Computed values

* rhombohedral Al2NiSr [No. 160], (11-20) slab, 6.3 Å slab: vdW-DF3-opt1 work function 3.45 eV
* tetragonal Mo4W4Ta [No. 139], (1 0 0) slab, 14.2 Å slab: DFT-HSE06 work function 4.11 eV
* cubic Zn2Zr3O [No. 213], (0 0 1) slab, 7.2 Å slab: DFT-r2SCAN work function 3.46 eV
* orthorhombic Ni2CaP4 [No. 70], (0 1 0) slab, 6.9 Å slab: r²SCAN+rVV10 work function 3.97 eV